| compound | symmetry | functional | remark | incompressibility [GPa] |
|---|---|---|---|---|
| MgMnSn | P4/nmm | HSE06 | - | 52 |
| CdPbAs2 | P-4m2 | LDA | - | 55 |
| PbGe₄SSe₄ | R3m | r2SCAN | - | 34 |
| Mg₂HgZn₃S₆ | P3m1 | PBEsol | - | 67 |
| Bi₄Se₄Br₃Cl | Cm | rVV10 | - | 26 |
| K₂CaCdSb₂ | P4̄m2 | PBEsol | - | 23 |
| CaGd₂InS | P4/mmm | SevenNet-0 (machine-learned potential) | not the ground state | 65 |
| Nb₂MoRu | P4/mmm | PBEsol | - | 249 |
| Be₂ZnCdSe₄ | Pm | PBEsol | - | 66 |
| LuTlSe2 | R-3m | PBEsol | - | 47 |
| LaYGaGe | Amm2 | HSE06 | - | 68 |
| ZrTiAs₂ | R3̄m | PET-OMat-S (machine-learned potential) | - | 116 |
| Sc₃Pd₂Mg₃Si | P6̄2m | PBEsol | - | 76 |
| NbV₅ | Cmmm | PBEsol | - | 190 |
| Zn₂SeTe | I4̄2d | PET-OMAD-S (machine-learned potential) | - | 55 |
| B4P2AsSb | R3m | PBEsol | - | 141 |